| compound | space group | case | theory | remark | result |
|---|---|---|---|---|---|
| Cl_i point defect near the interface of a-Al$_{2}$O$_{3}$ on a-InGaZnO$_{4}$ | - | a-InGaZnO$_{4}$, distance to interface 1 = 0.9 Å, q = +1: bonds to 1 Ga + 1 Zn, q = -1: bonds to 1 Ga + 1 Zn | HSE06 | one site in one model; a metastable level; the glass itself may hold the carrier; includes a wider rearrangement of the stack; involves a charge at which the stack's own anions bond to each other; the defect moves or rebonds away from this site; this method missed its lab check | defect level (+1/0) above E$_{V}$ of a-InGaZnO$_{4}$ 1.68 eV; separation between the amorphous InGaZnO$_{4}$ conduction-band edge and the +1/0 trap level, E$_{C}$ − E$_{t}$ 0.94 eV; defect level (+1/0) above E$_{V}$ of a-Al$_{2}$O$_{3}$ 1.28 eV; separation between the amorphous Al$_{2}$O$_{3}$ conduction-band edge and the +1/0 trap level, E$_{C}$ − E$_{t}$ 4.15 eV |
| Al3Sc | Pm-3m | Ca on Al's site, rich limits set by the pure elements or spontaneous vacancies, ignoring other compounds | RPBE on r2SCAN geometries | not checked against measurements | Ca impurity formation energy in the Al-rich limit, referenced to bulk Ca 1.96 eV; Ca impurity formation energy in the Sc-rich limit, referenced to bulk Ca 1.38 eV |
| SiBrI(ads) → SiBr(ads) + I(ads) on Si-terminated Mo$_{5}$Si$_{3}$(110) | - | - | RPBE//rev-vdW-DF2 | not checked against measurements | reaction energy for separately adsorbed reactants and products -0.56 eV |
| F-covered α-quartz SiO$_{2}$(0001) at 9.7 F nm⁻² | - | etch step (*O)2SiF2 + Cl2(g) → (*O)SiClF2 + *OCl (Cl2 breaking the Si-O back bond), lateral cell area of 1.44 nm² | transition-state theory on HSE06-D3(BJ)//r2SCAN+rVV10 | r2SCAN+rVV10 missed its lab check on barriers; a lower path may exist | base-10 logarithm of the forward rate per unoccupied site in s⁻¹, from the gas at 1 Torr, 25 °C -45.5; base-10 logarithm of the forward rate per unoccupied site in s⁻¹, from the gas at 1 Torr, 250 °C -25.1; base-10 logarithm of the forward rate per unoccupied site in s⁻¹, from the gas at 1 Torr, 600 °C -14.1; log10 of the kinetic constant in s⁻¹ for the adsorbed molecule passing over the barrier at 25 °C -38.6; log10 of the kinetic constant in s⁻¹ for the adsorbed molecule passing over the barrier at 250 °C -17.2 |
| bond scission in (CH3)2NNH2* to give N(CH3)2* and NH2* on Ru(0001) with a pre-existing CH2CHCHCH2 adlayer of density 2.0 nm⁻² | - | 1.02 nm² cell | optB88-vdW//rev-vdW-DF2 | the same calculation in rev-vdW-DF2 missed its lab check on clean surfaces' barriers | E$_{a}$ from the adsorbed reactant 0.23 eV; difference in gas-referenced transition-state energy between the covered and clean surfaces (covered − clean) 0.43 eV |
| polar orthorhombic (Pca21) HfO2 with Al on 6.25% of the cation sites, Gd on 6.25% of the cation sites and compensating vacancies on 3.12% of the O sites | - | stress-free, one quasi-random Hf28Al2Gd2O62 cell, uniform polarization reversal with the polar and spacer layers swapping roles | PBEsol | the same calculation in r2SCAN+rVV10 missed its lab check; the polar phase is strongly distorted; real films switch at far lower fields | forward-switching intrinsic E$_{c}$, from the steepest gradient of the energy–polarization path 6.7 MV/cm; intrinsic coercive field from the maximum slope of the switching path, backward 4.1 MV/cm |
| In-Zn-O in the amorphous phase (In:Zn at. ratio 2:1) | - | In atom (bonded to 6 O at 2.07 to 2.30 Å), melt-quench model no. 6, without defects | HSE06 on r2SCAN geometries | such values missed their lab check, which had only other elements; a learned potential made the glass; the sign means little, as η is near 1 | C_Q (e²qQ/h) of ¹¹⁵In 151 MHz |
| gaseous Y(OAc)3 | - | name: tris(acetato)yttrium | r2SCAN-D4//ωB97X-D3(BJ) | not checked against measurements; the ion is at best metastable | electron affinity E(optimized neutral) − E(optimized anion) -0.11 eV; VDE (anion) 0.63 eV |
| beta-Ga$_{2}$O$_{3}$ | C2/m, No. 12 | Br$_{O}$ center, charge +2, spin 1/2, on the O site with 3 Ga at a mean 1.91 Å, about C1 symmetry, nucleus: Ga with 5 O at 1.90 to 2.07 Å and 1 Br at 2.49 Å, 3.83 Å from the atom with the most spin | PBEsol on HSE06 geometries | this charge is never the stable one; the isotropic part lacks core polarization | isotropic hf interaction constant a of ⁶⁹Ga -8.04 MHz; dipolar hyperfine coupling T(⁶⁹Ga) (A∥ = A$_{iso}$ + 2T) 0.24 MHz |
| second transition state in the aqueous cleavage of the Zr-O bond of Zr(OH)3-OZr(OH)3 (a cluster model of ZrO2) by two HF | - | 3 further explicit waters, etchant at 1 mol/L, its parts already together, a path on which the metal first binds the new group; at this point: H transfer | ωB97M-V/SMD//B3LYP-D4 | the vibrations don't confirm a saddle | Zr(central)–O(leaving) Wiberg index 0.70; IAO charge on the central Zr atom 1.78 e; leaving-oxygen IAO charge -0.82 e |
| tetragonal PbZr$_{0.5}$Ti$_{0.5}$O$_{3}$(001) film (space group P4mm) between two short-circuited SrO-terminated SrVO$_{3}$(001) electrodes | - | 17 metal-cation planes, (Zr,Ti)O$_{2}$-ended, ordered alloy, cubic perovskite SrVO$_{3}$ coherently strained to the film, abrupt and single-domain | RPBE on r2SCAN+rVV10 geometries | not checked against measurements; sensitive to spin; carriers spilled into the film in r2SCAN+rVV10, so barriers and fields reflect a pinned band edge, not the interface | normal component of the electric field within the film (negative if directed against the polarisation) -5.2 MV/cm |
| amorphous-phase Nb$_{2}$O$_{5}$ | - | reaction Nb-O + CH3OH → Nb-OCH3 + H-O of one molecule with one Nb-O bond, single reaction site picked for a low TS: breaking bond 3.39 Å, first shell of attacked Nb 5 O, first shell of leaving O 2 Nb, angles to the bond at leaving atom 113° and 134° | r2SCAN+rVV10 | this method missed its lab check on reaction energies; a learned potential made the glass; other bonds change too; the search is unsure in glasses with a metal; the attacked bond doesn't fully break; counted from a lower form of the glass | reaction free energy (25 °C, 1 bar of each gas) -0.07 eV; reaction free energy (400 °C, 1 bar of each gas) 0.66 eV; reaction free energy (900 °C, 1 bar of each gas) 1.59 eV |